First-principles data

1. KNaC2 (Pnma): DD-r²SCANH calculated band gap 7.49 eV